DFT results

Compound	Theory	Remark	log10[k∞(200 °C)/s⁻¹]	log10[k∞(300 °C)/s⁻¹]	log10[k∞(400 °C)/s⁻¹]
gas-phase reaction Zr(NEt2)(OMe)3 → Zr(NHEt)(OMe)3 + C2H4	transition-state theory on r2SCAN-D4//PBE0-D3(BJ)	not checked against measurements	-16.0	-10.8	-7.2
gas-phase reaction Ge(OtBu)2 → Ge(OH)(OtBu) + Me2C=CH2	transition-state theory on ωB97M(2)//PBE0-D3(BJ)	not checked against measurements	-12.3	-7.7	-4.5
gas-phase reaction WEt5 → WHEt4 + C2H4	transition-state theory on r2SCAN-D4//PBE0-D3(BJ)	not checked against measurements; the saddle lies below the separated products	2.7	4.5	5.8
gas-phase reaction PH2(SH) → PH + H2S	transition-state theory on PBE0-D3(BJ)	not checked against measurements; the products need a change of spin	-12.9	-8.2	-5.0
the gas-phase reaction Zr(OMe)3(OEt) → ZrH(OMe)3 + MeCHO	transition-state theory on PBE0-D3(BJ)//ωB97M-V	not checked against measurements; the saddle lies below the separated products	-10.2	-6.0	-3.1
gas-phase reaction Ti(vinyl)(NMe2)3 → TiH(NMe2)3 + C2H2	transition-state theory on ωB97M(2)//PBE0-D3(BJ)	not checked against measurements	-9.3	-5.4	-2.6
gas-phase reaction B(OMe)3 → BH(OMe)2 + HCHO	transition-state theory on ωB97M(2)//PBE0-D3(BJ)	not checked against measurements	-21.5	-15.3	-10.9
gas-phase reaction HfCp(OiPr)3 → HfCp(OH)(OiPr)2 + propene	transition-state theory on ωB97M(2)//PBE0-D3(BJ)	not checked against measurements	-15.4	-10.3	-6.7
gas-phase reaction AlH2Cl → AlH + HCl	transition-state theory on ωB97M-V//PBE0-D3(BJ)	not checked against measurements	-19.5	-13.6	-9.5
the gas-phase reaction GeCl3(NHiPr) → GeHCl3 + HN=CMe2	transition-state theory on r2SCAN-D4//PBE0-D3(BJ)	not checked against measurements	-14.0	-9.3	-6.0
gas-phase reaction GaH2(NiPr2) → GaH + HNiPr2	transition-state theory on ωB97M(2)//PBE0-D3(BJ)	not checked against measurements	-13.9	-9.1	-5.7
gas-phase reaction ZrCl3(NHEt) → ZrHCl3 + HN=CHMe	transition-state theory on ωB97M-V//PBE0-D3(BJ)	not checked against measurements; the saddle lies below the separated products	-5.8	-2.0	0.3